With r²SCAN+rVV10, we obtain for Si2O3S in C2/m a shear modulus of 7 GPa and a Young's modulus of 18 GPa.
Calculations on lanthanum fluoride selenide in P6_3/mmc with the study of doping limits (r²SCAN, against HSE06's band edges) yield a p-type doping limit above the valence-band top of 0.87 eV and a n-type doping limit below the conduction-band bottom of -1.06 eV.